Compound, Symmetry, System, Method, Result, experiment
cubic potassium tantalum oxide, -, -1.5% uniaxial strain along [110], DFT (PBEsol), crystallographic density Dx 7.055 g/cm³; average nearest-neighbour interatomic distance 2.148 Å; minimum first-shell distance around O 1.987 Å; d_max from O to its first coordination shell 1.998 Å; average lateral strain 0.413 %, "unstrained KTaO3 (perovskite type, Pm-3m): density 7.013 g/cm³ (X-ray cell volume)"
trigonal HgZnSe2 (mercury zinc selenide), P3m1, -, DFT (PBEsol), crystallographic density Dx 6.876 g/cm³; average nearest-neighbour interatomic distance 2.503 Å; lattice parameter a 4.146 Å; c lattice constant 6.878 Å; mean Se-site bond distance (CN = 4) 2.557 Å, -
monoclinic As4Co4Cu4LaY, Pm, -, DFT (PBEsol), crystallographic density Dx 8.361 g/cm³; average nearest-neighbour interatomic distance 2.460 Å; lattice parameter a 7.256 Å; b lattice parameter 3.761 Å; c lattice constant 7.404 Å; lattice parameter β (conventional cell) 90.55 degrees, -
beta-quartz germanium oxide, -, -, DFT (PBEsol), crystallographic density Dx 3.463 g/cm³; lattice parameter a 5.408 Å; c lattice constant 5.941 Å, "GeO2 (tetragonal, P42/mnm): density 6.28 g/cm³ (single crystal)"